Computed values

Compound; Symmetry; Case; Theory; Remark; Surface energy γ [J/m^2]
Ti2VSn(110); P4/mmm; 9.3 Å slab; HSE06 hybrid DFT; doubtful: it includes the strain energy of another functional's geometry; 1.8